{"compound": "Al10 As5 Bi3 In2 P4", "space_group": "P1, no. 1", "method": "DFT (r2SCAN)", "remark": "doubtful: it includes the strain energy of another functional's geometry", "E_mix (ref. InAl5P2Bi4 and InAl5P2As4, both Cm) [meV per atom]": 14.06}